DFT results

Within r2SCAN+rVV10, the reaction CH3* + H* → CH4(g) (recombinative desorption) at the two atoms of one dimer (Ge-CH3 and Ge-H) on otherwise Cl-covered Ge(001) with a (2×1) reconstruction (2.56 nm² surface cell) is found to have a transition-state interatomic distance of the C–H bond made in the reaction of 1.51 angstrom, a R(Ge-C) in the transition-state geometry, bond broken of 2.16 angstrom, a R(Ge-H) in the transition-state geometry, bond broken of 1.91 angstrom and a lower limit of the transition-state imaginary frequency of 1309 cm⁻¹.
The reaction C2H5* + H* → C2H6(g) (recombinative desorption) at two bonded surface atoms (Ga-C2H5 and P-H) on otherwise clean GaP(110) surface (1.25 nm² supercell) was studied in r2SCAN+rVV10, where its TS bond length of the new C-H bond equals 1.59 angstrom, its saddle-point distance R(Ga···C) of the bond broken in the reaction equals 2.14 angstrom, its saddle-point distance R(P···H) of the bond broken in the reaction equals 1.72 angstrom and its lower limit of the transition-state imaginary vibrational frequency equals 1129 cm⁻¹.